DFT results

When the intermediate in the aqueous oxidation of the Si-H bond of SiH(GeH3)F-H (a cluster model of SiGe) by H2O2 (3 further explicit waters, etchant at 1 mol/L, multistep oxidation; at this point: adduct) is calculated with B3LYP-D4/C-PCM, the Si-H bond distance (bond to the leaving group) is 1.485 Å, the new Si–O bond length is 1.920 Å and the angle subtended at the central atom by the added group and the leaving group is 89 deg.
We ran B3LYP-D4/C-PCM on the third transition state in the aqueous cleavage of the Si-H bond of SiH(GeH3)F-H (a cluster model of SiGe) by OH⁻ (3 further explicit waters, etchant at 1 mol/L, associative path; at this point: H transfer) and found that its Si-H bond distance (bond to the leaving group) is 3.386 Å and its imag. freq. (abs. value) is 1055 1/cm.
When the first transition state in the aqueous oxidation of the Si-H bond of SiH(GeH3)F-H (a cluster model of SiGe) by H2O2 (3 further explicit waters, etchant at 1 mol/L, multistep oxidation; at this point: Si-O forms and H transfer) is calculated with B3LYP-D4/C-PCM, the Si-H bond distance (bond to the leaving group) is 1.488 Å, the imag. freq. (abs. value) is 379 1/cm, the Si-O distance (forming bond) is 1.987 Å and the angle between the incoming and leaving groups at the reaction center is 86 deg.
We ran ωB97X-D3(BJ) on the transition state of the gas-phase silylation SiHCl3 + Si2H6 → SiH3SiCl3 + SiH4 (singlet path) and found that its Si-H distance (forming bond) is 1.72 Å and its Mayer bond order between the bond-forming Si and H atoms is 0.35.
We ran B3LYP-D4/C-PCM on the second transition state in the aqueous cleavage of the Si-H bond of Si(OSiH3)3-H (a cluster model of silicon's native oxide) by F⁻ with NH4⁺ (3 further explicit waters, etchant at 1 mol/L, its parts already together, associative path; at this point: Si-H breaks and 2 H transfers) and found that its Si-H bond distance (bond to the leaving group) is 2.284 Å and its imag. freq. (abs. value) is 1095 1/cm.
We ran B3LYP-D4/C-PCM on the second transition state in the aqueous cleavage of the Si-H bond of Si(OH)F2-H by HF (3 further explicit waters, etchant at 1 mol/L, associative path; at this point: Si-H breaks and 2 H transfers) and found that its Si-H bond distance (bond to the leaving group) is 1.717 Å and its imag. freq. (abs. value) is 647 1/cm.
We ran ωB97X-D3(BJ) on gaseous SiHClBrI (name: bromochloroiodosilane) and found that its Si–H interatomic distance is 1.467 Å, its Si–Cl interatomic distance is 2.032 Å, its Si–Br interatomic distance is 2.191 Å, its Si–I interatomic distance is 2.396 Å, its Br-Si-Cl bond angle is 109 deg and its Br-Si-H bond angle is 109 deg.
We ran PBE0-D3(BJ) on gaseous SiH3(hfac) (hfac: hexafluoroacetylacetonato) and found that its Si-L bond length (L bound through H) is 1.476 Å, its min. d(Si-O) (central atom–ligand) is 1.696 Å, its largest Si-O separation between central Si and a ligand O is 2.670 Å, its IAO net atomic charge on the central silicon atom is 0.90 e and its QTAIM charge on the central Si is 2.86 e.
We ran B3LYP-D4/C-PCM on the intermediate in the aqueous cleavage of the Si-H bond of SiH(SiH3)2-H (a cluster model of silicon) by water (helped by F⁻) (3 further explicit waters, etchant at 1 mol/L, associative path; at this point: adduct) and found that its Si-H bond distance (bond to the leaving group) is 1.595 Å, its new Si–O bond length is 1.912 Å and its angle subtended at the central atom by the added group and the leaving group is 178 deg.
When the gas-phase ligand exchange SiH2I2 + AlCl3 → SiHClI2 + AlHCl2 is calculated with ωB97X-D3(BJ), the length of the reacting Si–H bond in the first reactant is 1.48 Å, the MBO(Si–H) for the reacting bond in the first reactant is 0.94, the Hirshfeld stockholder charge of the first reactant's silicon atom is 0.24 e, the reacting Al-Cl bond distance in reactant 2 is 2.07 Å, the Mayer's bond order for the reacting aluminum-chlorine bond in the second-listed reactant is 1.27 and the Hirshfeld charge of the aluminum atom in the second reactant is 0.54 e.
When the first transition state in the aqueous cleavage of the Si-H bond of Si(OSiH3)3-H (a cluster model of silicon's native oxide) by water (helped by HF) (3 further explicit waters, etchant at 1 mol/L, associative path; at this point: Si-O forms and 2 H transfers) is calculated with B3LYP-D4/C-PCM, the Si-H bond distance (bond to the leaving group) is 1.478 Å, the imag. freq. (abs. value) is 566 1/cm, the Si-O distance (forming bond) is 1.890 Å and the angle between the incoming and leaving groups at the reaction center is 86 deg.
We ran B3LYP-D4/C-PCM on the intermediate in the aqueous cleavage of the Si-H bond of Si(SiH3)(SnH3)(OH)-H (a cluster model of SiGeSn) by HF (3 further explicit waters, etchant at 1 mol/L, associative path; at this point: adduct) and found that its Si-H bond distance (bond to the leaving group) is 1.481 Å, its new Si–F bond length is 1.756 Å and its angle subtended at the central atom by the added group and the leaving group is 94 deg.
We ran B3LYP-D4/C-PCM on the second transition state in the aqueous oxidation of the Si-H bond of Si(SiH3)F2-H (a cluster model of silicon) by HO2⁻ (3 further explicit waters, etchant at 1 mol/L, multistep oxidation; at this point: H-O forms, Si-H breaks, O-O breaks and H transfer) and found that its Si-H bond distance (bond to the leaving group) is 1.612 Å and its imag. freq. (abs. value) is 672 1/cm.
When gaseous SiHBr3⁻ (doublet, anion of: tribromosilane) is calculated with ωB97X-D3(BJ), the Si–H interatomic distance is 1.485 Å, the smallest silicon–bromine internuclear separation (central atom to ligand) is 2.286 Å, the largest Si–Br separation between centre and ligand is 2.441 Å, the narrowest Br–Si–Br angle is 100 deg, the largest bromine–silicon–bromine bond angle is 155 deg and the smallest Br–Si–H bond angle is 95 deg.
We ran ωB97X-D3(BJ) on the exchange reaction Si(CH<sub>3</sub>)<sub>4</sub>(g) + Si<sub>2</sub>H<sub>6</sub>(g) → SiH(CH<sub>3</sub>)<sub>3</sub>(g) + CH<sub>3</sub>SiH<sub>2</sub>SiH<sub>3</sub>(g) and found that its Si-H distance (new bond, first product) is 1.49 Å, its Mayer bond order of the first product's new silicon–hydrogen bond is 0.94, its Si Hirshfeld charge (first product) is 0.36 e, its d(Si–C) of the new bond in the second product is 1.88 Å, its MBO of the newly formed Si–C bond in product 2 is 1.11 and its q(Si) (Hirshfeld, reaction site, second product) is 0.23 e.
We ran B3LYP-D4/C-PCM on the second transition state in the aqueous oxidation of the Si-H bond of Si(OH)F2-H by H2O2 (3 further explicit waters, etchant at 1 mol/L, multistep oxidation; at this point: H-O forms, Si-H breaks, O-O breaks and H transfer) and found that its Si-H bond distance (bond to the leaving group) is 1.542 Å and its imag. freq. (abs. value) is 578 1/cm.
We ran B3LYP-D4/C-PCM on the intermediate in the aqueous cleavage of the Si-H bond of Si(BH3⁻)(SiH3)(OH)-H (a cluster model of silicon with boron) by HF (3 further explicit waters, etchant at 1 mol/L, associative path; at this point: adduct) and found that its Si-H bond distance (bond to the leaving group) is 1.554 Å, its new Si–F bond length is 1.919 Å and its angle subtended at the central atom by the added group and the leaving group is 156 deg.
We ran ωB97X-D3(BJ) on the gas-phase oxidative addition MoCp(CO)(NO) + SiH4 → MoH(SiH3)Cp(CO)(NO) and found that its reacting Si-H bond distance in reactant 2 is 1.48 Å, its Mayer's bond order for the reacting silicon-hydrogen bond in the second-listed reactant is 0.96 and its Hirshfeld charge of the silicon atom in the second reactant is 0.29 e.
When Mo(CO)5 + SiH2Cl2 → MoH(SiHCl2)(CO)5 (gas phase, oxidative addition) is calculated with ωB97X-D3(BJ) (remark: the bond is only partly broken in the product), the r(Si···H) in the product (cleaved bond) is 1.65 Å, the residual Si···H Mayer bond order in the product after cleavage of that bond is 0.51, the d(Mo–Si) of the new bond in the product is 2.56 Å, the Mayer bond order of the product's new molybdenum–silicon bond is 0.58, the d(Mo–H) of the new bond in the product is 1.77 Å and the Mayer bond order of the product's new molybdenum–hydrogen bond is 0.44.
When the second transition state in the aqueous oxidation of the Si-H bond of SiH2(SiH3)-H (a cluster model of silicon) by HO2⁻ (3 further explicit waters, etchant at 1 mol/L, multistep oxidation; at this point: H-O forms, Si-H breaks, O-O breaks and H transfer) is calculated with B3LYP-D4/C-PCM, the Si-H bond distance (bond to the leaving group) is 1.629 Å and the imag. freq. (abs. value) is 668 1/cm.
When the transition state in the aqueous oxidation of the Si-H bond of SiH(SiH3)2-H (a cluster model of silicon) by Cl2 (3 further explicit waters, etchant at 1 mol/L, one-step oxidation; at this point: Si-O forms, H-Cl forms, Si-H breaks, Cl-Cl breaks and 2 H transfers) is calculated with B3LYP-D4/C-PCM, the Si-H bond distance (bond to the leaving group) is 1.544 Å, the imag. freq. (abs. value) is 61 1/cm, the Si-O distance (forming bond) is 2.821 Å and the angle between the incoming and leaving groups at the reaction center is 173 deg.
When the intermediate in the aqueous oxidation of the Si-H bond of Si(GeH3)2(OH)-H (a cluster model of SiGe) by H2O2 (3 further explicit waters, etchant at 1 mol/L, multistep oxidation; at this point: adduct) is calculated with B3LYP-D4/C-PCM, the Si-H bond distance (bond to the leaving group) is 1.539 Å.
We ran B3LYP-D4/C-PCM on the intermediate in the aqueous oxidation of the Si-H bond of SiH2(SiH3)-H (a cluster model of silicon) by HO2⁻ (3 further explicit waters, etchant at 1 mol/L, multistep oxidation; at this point: adduct) and found that its Si-H bond distance (bond to the leaving group) is 1.499 Å, its new Si–O bond length is 1.997 Å and its angle subtended at the central atom by the added group and the leaving group is 80 deg.
When gaseous SiH2Et2 is calculated with PBE0-D3(BJ), the Si-L bond length (L bound through H) is 1.492 Å, the Si-L bond length (L bound through C) is 1.879 Å, the IAO net atomic charge on the central silicon atom is 0.81 e and the QTAIM charge on the central Si is 2.75 e.